bcc W(110) on top of La2Hf2O7(110) by r2SCAN+rVV10 (remark: this method failed a lab check: work of separation) → work per unit area to separate the interface into two free surfaces 1.14 J/m^2
Zr(10-10) on top of Cu3Al(100), lattice match 3 by r2SCAN+rVV10 → work per unit area to separate the interface into two free surfaces 3.50 J/m^2, minimum interfacial distance 2.57 Å, contact potential difference (CPD) -1.04 eV
HfSi2(021) on top of PtCoO2(0001) by r2SCAN+rVV10 → work per unit area to separate the interface into two free surfaces 5.88 J/m^2, minimum interfacial distance 2.18 Å, contact potential difference (CPD) -0.332 eV
I41/amd Sn(101) on P63/mmc Lu(10-10) by r2SCAN+rVV10 → work per unit area to separate the interface into two free surfaces 2.59 J/m^2, minimum interfacial distance 2.99 Å, contact potential difference (CPD) 0.439 eV
Mo2GaC(0001) on top of ErMg(110), lattice match 3 by r2SCAN+rVV10 → work per unit area to separate the interface into two free surfaces 3.63 J/m^2, minimum interfacial distance 2.80 Å, contact potential difference (CPD) 0.929 eV
VN(100) on top of Sb2Se3(101) by r2SCAN+rVV10 (remark: this method failed a lab check: work of separation) → work per unit area to separate the interface into two free surfaces 0.654 J/m^2
PbSe(111) on top of hexagonal ZnS(10-10) [4H polytype] by r2SCAN+rVV10 → work per unit area to separate the interface into two free surfaces 0.348 J/m^2, minimum interfacial distance 2.40 Å, dipole-induced potential shift at the interface -1.01 eV
ThP(100) on top of Tc(0001) by r2SCAN+rVV10 → work per unit area to separate the interface into two free surfaces 2.93 J/m^2, minimum interfacial distance 2.45 Å, contact potential difference (CPD) -1.86 eV
TiN(001) on LaAlO3(10−10) (rhombohedral perovskite structure) by r2SCAN+rVV10 (remark: this method failed a lab check: a work of adhesion's change between two substrates) → reversible work per unit area to separate the interface into two free surfaces 1.01 J/m^2, work of adhesion Wad (at most 2γ_metal) 1.01 J/m^2, contact angle θ 116 degrees
RuAl(110) on top of ScPdSb(110), lattice match 2 by r2SCAN+rVV10 (remark: this method failed a lab check: work of separation) → work per unit area to separate the interface into two free surfaces 2.83 J/m^2
BaMoO3(100) on top of PtP2(100) by r2SCAN+rVV10 (remark: this method failed a lab check: work of separation) → work per unit area to separate the interface into two free surfaces 1.98 J/m^2
Al(110) on top of Ag3PSe4(010) by r2SCAN+rVV10 (remark: this method failed a lab check: work of separation) → work per unit area to separate the interface into two free surfaces 0.985 J/m^2
TaSe3(001) on top of HfSe2(0001) by r2SCAN+rVV10 (remark: this method failed a lab check: work of separation) → work per unit area to separate the interface into two free surfaces 0.269 J/m^2
P63/mmc Ti(10-11) on P21/c La2SiO5(010), fit 2 by r2SCAN+rVV10 (remark: this method failed a lab check: work of separation) → work per unit area to separate the interface into two free surfaces 1.61 J/m^2
TiAlN2(001) [rock salt (100)] on top of Ag3PS4(100) by r2SCAN+rVV10 (remark: this method failed a lab check: work of separation) → work per unit area to separate the interface into two free surfaces 1.50 J/m^2
P-3m1 La2O2S(01-11) on R-3m RbHoSe2(10-14), fit 3 by r2SCAN+rVV10 → work per unit area to separate the interface into two free surfaces 0.604 J/m^2, minimum interfacial distance 2.18 Å, dipole-induced potential shift at the interface -0.388 eV
R-3m Ba2NF(0001) on R-3m YOF(0001) by r2SCAN+rVV10 → work per unit area to separate the interface into two free surfaces 1.00 J/m^2, minimum interfacial distance 2.19 Å, dipole-induced potential shift at the interface 0.164 eV
BaAg5(0001) on top of CuAu3(111) by r2SCAN+rVV10 → work per unit area to separate the interface into two free surfaces 2.36 J/m^2, minimum interfacial distance 2.79 Å, contact potential difference (CPD) -0.949 eV
TaN(10-10) (P-6m2) on top of Cu2HgSiTe4(001) by r2SCAN+rVV10 (remark: this method failed a lab check: work of separation) → work per unit area to separate the interface into two free surfaces 0.622 J/m^2
In(110) on top of ZrRu(110), lattice match 2 by r2SCAN+rVV10 → work per unit area to separate the interface into two free surfaces 2.58 J/m^2, minimum interfacial distance 2.73 Å, contact potential difference (CPD) -0.180 eV
Pt(100) on top of MgRh2O4(100) by r2SCAN+rVV10 (remark: this method failed a lab check: work of separation) → work per unit area to separate the interface into two free surfaces 2.24 J/m^2
Ho2O2Se(0001) on top of FeAs2(010) by r2SCAN+rVV10 → work per unit area to separate the interface into two free surfaces 0.519 J/m^2, minimum interfacial distance 1.87 Å, dipole-induced potential shift at the interface -1.01 eV
Pnma La2TiO5(001) on F-43m ScPtSb(110) by r2SCAN+rVV10 → work per unit area to separate the interface into two free surfaces 1.42 J/m^2, minimum interfacial distance 1.97 Å, dipole-induced potential shift at the interface -1.87 eV
Ti2C(111) on top of YPt2(111) by r2SCAN+rVV10 → work per unit area to separate the interface into two free surfaces 4.92 J/m^2, minimum interfacial distance 2.60 Å, contact potential difference (CPD) -0.212 eV
Ag2BaS2(10-11) on top of AlF3(11-20) by r2SCAN+rVV10 → work per unit area to separate the interface into two free surfaces 0.533 J/m^2, minimum interfacial distance 2.40 Å, dipole-induced potential shift at the interface -2.54 eV
Mg2Sn(110) on top of Ba3Nb2O8(01-12) by r2SCAN+rVV10 → work per unit area to separate the interface into two free surfaces 0.931 J/m^2, minimum interfacial distance 1.97 Å, dipole-induced potential shift at the interface 1.43 eV
PtSi(100) on top of Pd3P2S8(0001) by r2SCAN+rVV10 (remark: this method failed a lab check: work of separation) → work per unit area to separate the interface into two free surfaces 0.799 J/m^2
PdTe2(0001) on top of Y3GaO6(110) by r2SCAN+rVV10 (remark: this method failed a lab check: work of separation) → work per unit area to separate the interface into two free surfaces 0.449 J/m^2
Fm-3m TaC(100) on P63/mmc MoTe2(0001) by r2SCAN+rVV10 (remark: this method failed a lab check: work of separation) → work per unit area to separate the interface into two free surfaces 0.816 J/m^2
Cr(110) on N-ended TaN(10−12) (tungsten carbide structure) by r2SCAN+rVV10 → reversible work per unit area to separate the interface into two free surfaces 3.33 J/m^2, work of adhesion Wad (at most 2γ_metal) 3.33 J/m^2, contact angle θ 86.4 degrees, interfacial distance 1.34 Å
Ba2CaWO6(001) on top of Sr2Nb2O7(010) by r2SCAN+rVV10 → work per unit area to separate the interface into two free surfaces 0.927 J/m^2, minimum interfacial distance 2.28 Å, dipole-induced potential shift at the interface -0.0331 eV
As2Se3(010) on top of SrSiO3(100), lattice match 3 by r2SCAN+rVV10 → work per unit area to separate the interface into two free surfaces 0.401 J/m^2, minimum interfacial distance 1.95 Å, dipole-induced potential shift at the interface 0.992 eV